crystal & symmetry & system & method & remark & result \\
\hline
one H atom on free-standing graphene with a four-atom hole (one C and its three neighbours) & - & - & HSE06-D3(BJ) on r2SCAN+rVV10 geometries & barely checked against measurements & binding energy at the most stable site (relative to the free atom, positive if bound) 2.79 eV; E_ads(½ H2) at the deepest site -0.53 eV; deepest-site energy referenced to an adatom on the defect-free sheet -2.01 eV \\
Pb adatom on a free-standing 1T-PtSe2 monolayer with a nearest-neighbour Se divacancy across the layer, one vacancy in the top and one in the bottom face & - & - & RPBE on r2SCAN+rVV10 geometries & the same calculation in r2SCAN+rVV10 missed its lab check; may not be converged & binding energy at the most stable site, relative to the free atom (positive = bound) 3.12 eV; transition-state energy for penetration relative to the free atom -1.68 eV; energy of the lowest-energy site referenced to the adatom on the pristine sheet -2.12 eV; energy at the top of the pass-through path measured from the adatom state on the pristine monolayer -0.68 eV \\
Ru & #194 & pair of substitutional aluminum (replacing ruthenium) and interstitial boron atoms, separated by 2.10 Å, 2 host atoms adjacent to both, 5 Ru around B, 96-site supercell & r2SCAN & not checked against measurements; the interaction reaches far, so further shells and periodic images may matter; may not be converged with the k-mesh & binding energy (positive for attraction) -0.046 eV \\
single Hf atom on free-standing ML 1H-WSe2 with a pair of nearest-neighbour vacant Se columns & - & - & HSE06+rVV10 on r2SCAN+rVV10 geometries & the same calculation in r2SCAN+rVV10 missed its lab check; at its deepest site the atom has taken the place of one W, which it pushed off & binding energy at the most stable site, relative to the free atom (positive = bound) 6.87 eV; energy of the lowest-energy site referenced to the adatom on the pristine sheet -5.22 eV \\
individual Cd atom on a free-standing 1H-WS2 monolayer in which O occupies one S site of the upper S plane & - & - & HSE06+rVV10 on r2SCAN+rVV10 geometries & the same calculation in r2SCAN+rVV10 missed its lab check & binding energy at the most stable site, relative to the free atom (positive = bound) 0.35 eV; transition-state energy for penetration relative to the free atom 7.69 eV; energy of the lowest-energy site referenced to the adatom on the pristine sheet -0.13 eV; energy at the top of the pass-through path measured from the adatom state on the pristine monolayer 7.92 eV \\
single N atom on freestanding graphene with a pore formed by removing one C₆ ring and replacing the 6 edge atoms with O & - & - & rev-vdW-DF2 on r2SCAN+rVV10 geometries & barely checked against measurements & binding energy at the most stable site (relative to the free atom, positive if bound) 3.31 eV \\
one O atom on free-standing graphene with a four-atom hole (one C and its three neighbours) whose 6 rim atoms each carry one H & - & - & HSE06-D3(BJ) on r2SCAN+rVV10 geometries & barely checked against measurements & binding energy at the most stable site (relative to the free atom, positive if bound) 4.55 eV; E_ads(½ O2) at the deepest site -1.87 eV; deepest-site energy referenced to an adatom on the defect-free sheet -2.95 eV \\
Al & #225 & pair of substitutional titanium (replacing aluminum) and interstitial hydrogen atoms, separated by 3.42 Å, 2 host atoms adjacent to both, 4 Al around H, 108-site supercell & RPBE on rescaled r2SCAN geometries & not checked against measurements; may not be converged with the k-mesh & binding energy (positive for attraction) 0.033 eV \\
NiSi & Pnma & Pt-H pair (Pt on Ni's site and interstitial H), MnP type structure, 96-site supercell, 3.73 Å apart, sharing no host neighbours, H beside 3 Ni and 2 Si & PBEsol on rescaled r2SCAN geometries & not checked against measurements & binding energy (positive for attraction) -0.001 eV \\
one S atom on free-standing graphene with a six-atom hole (one ring) whose 6 rim atoms each carry one F & - & - & RPBE-D3(0) on r2SCAN+rVV10 geometries & barely checked against measurements & binding energy at the most stable site (relative to the free atom, positive if bound) 1.20 eV; deepest-site energy referenced to an adatom on the defect-free sheet -0.59 eV \\
single Re adatom on freestanding monolayer graphene with a divacancy edged by 4 alternating N and O dopants & - & - & HSE06+rVV10 on r2SCAN+rVV10 geometries & the same calculation in r2SCAN+rVV10 missed its lab check; a lower state that displaces an atom of the sheet isn't counted & binding energy at the most stable site, relative to the free atom (positive = bound) 3.92 eV; energy of the lowest-energy site referenced to the adatom on the pristine sheet -3.91 eV \\
Mo & Im-3m & Mg-C pair (Mg on Mo's site and interstitial C), 108-site supercell, 2.24 Å apart, sharing 4 host neighbours, C beside 5 Mo & r2SCAN & not checked against measurements; the interaction reaches far, so further shells and periodic images may matter & binding energy (positive for attraction) 0.173 eV \\
single Si atom on free-standing 1L h-BN with a 21.8° 5–7 tilt grain boundary and B–B bonds & - & the two faces of the relaxed defect are inequivalent, one labelled upper & RPBE-D3(0) on r2SCAN+rVV10 geometries & barely checked against measurements & binding energy at the most stable site (relative to the free atom, positive if bound) 1.58 eV; deepest-site energy referenced to an adatom on the defect-free sheet -0.92 eV \\
single Cd atom on free-standing ML 1H-MoSe2 with a pair of nearest-neighbour vacant Se columns & - & - & HSE06+rVV10 on r2SCAN+rVV10 geometries & the same calculation in r2SCAN+rVV10 missed its lab check & binding energy at the most stable site, relative to the free atom (positive = bound) 1.30 eV; transition-state energy for penetration relative to the free atom -0.24 eV; energy of the lowest-energy site referenced to the adatom on the pristine sheet -1.04 eV; energy at the top of the pass-through path measured from the adatom state on the pristine monolayer 0.02 eV \\
Cu & #225 & Ag_Cu–P_Cu defect pair, 108-site supercell, pair separation 2.68 Å, lattice-site separation 2.53 Å, 4 common host neighbors & RPBE on rescaled r2SCAN geometries & the same calculation in r2SCAN missed its lab check on indium's pairs in Cu and Ag & binding energy (positive for attraction) -0.053 eV \\